At the ωB97X-D3(BJ) level, AlH(CH3)2 + HI → AlH(CH3)I + CH4 (gas-phase protonolysis) shows a length of the new aluminum–iodine bond in the first reaction product of 2.46 Å, a first-product Mayer bond order for the newly created Al–I bond of 1.16, a net atomic charge of Al in the first product by Hirshfeld partitioning of 0.49 e, a H-C distance (new bond, second product) of 1.10 Å and a Mayer bond order between the newly bonded H and C atoms in the second product of 1.00.

At the ωB97X-D3(BJ) level, Al(C2H5)3 + HI → Al(C2H5)2I + C2H6 (gas-phase protonolysis) shows a length of the new aluminum–iodine bond in the first reaction product of 2.47 Å, a first-product Mayer bond order for the newly created Al–I bond of 1.15, a net atomic charge of Al in the first product by Hirshfeld partitioning of 0.51 e, a H-C distance (new bond, second product) of 1.10 Å and a Mayer bond order between the newly bonded H and C atoms in the second product of 0.98.